Formula  Space group  Functional  Remark  Result
orthorhombic Sr2MgBiP  Cmc21  r2SCAN shifted to the HSE06 gap with spin–orbit coupling  -  static index of refraction (electronic only) 2.94; high-frequency relative permittivity 8.66; n at 589 nm 3.68; static electronic birefringence 0.095; 589 nm birefringence 0.254; photon energy at which the direct absorption coefficient reaches 1 μm⁻¹ 1.61 eV
rhombohedral NaSbTeSe  R3m  r2SCAN+rVV10  -  n-type DOS effective mass 0.25 m_0; electron effective density of states (Nc) at 300 K 3.2e+18 cm⁻³; ΔE to next CB 0.77 eV; hole effective mass 0.70 m_0; hole DOS effective mass 5.0 m_0; effective density of states in the valence band at 300 K 2.8e+20 cm⁻³
CeMn4S8  R-3m  r²SCAN  -  mean Bader charge on cerium atoms 1.97 e; mean Bader charge on manganese atoms 1.34 e; mean Bader charge on sulfur atoms -0.91 e
tetragonal SrAl2Te4  I422  r2SCAN+rVV10  -  occupation n_3p per Al atom 1.8; occupation n_5s per Te atom 1.7; occupied Te 5s band centre relative to the VBM -10.42 eV; occupation n_5p per Te atom 4.6; occupied Te 5p band centre relative to the VBM -1.88 eV
orthorhombic ZnMoPoO6  P21212  HSE  -  calculated minimum vertical gap between the valence and conduction bands 4.20 eV; calculated energy gap including spin-orbit interaction 3.91 eV; calculated lowest direct energy gap with spin–orbit effects 4.05 eV
Cs4Au3  I-43d  r²SCAN  -  elastic tensor component C11 21.0 GPa; elastic tensor component C12 5.6 GPa; elastic tensor component C44 3.7 GPa
Ti4Ga2CO  P-3m1  r²SCAN  -  average Bader volume of Ti 10.1 Å^3; average Bader volume of Ga 21.0 Å^3; average Bader volume of C 12.6 Å^3; average Bader volume of O 10.4 Å^3
rhombohedral Nd2Fe15Co2  R-3m  r²SCAN  -  Nd local moment (4f moments not included) -0.36 μB; Co local moment (4f moments not included) 2.05 μB
orthorhombic MoNiAs  Pnma  r²SCAN  -  magnitude of C_Q(Ni) 8.40 MHz; highest nuclear quadrupole resonance frequency of nickel 4.41 MHz; zz component of the As electric-field-gradient tensor in its principal axis system -3.36 ×10²¹ V/m²; η_Q(As) 0.85; magnitude of C_Q(As) 25.3 MHz; highest nuclear quadrupole resonance frequency of arsenic 14.1 MHz
DyCu(TeO3)2Cl  P21/c  r2SCAN+U  -  magnitude of C_Q(Cl) 5.46 MHz; highest nuclear quadrupole resonance frequency of chlorine 3.12 MHz
Mg8Pd2In3  Cmmm  r²SCAN  -  Fermi-level density of states 0.34 per eV per atom
orthorhombic SmEuCuS3  Pnma  HSE  4f levels left out  calculated E_gap 1.38 eV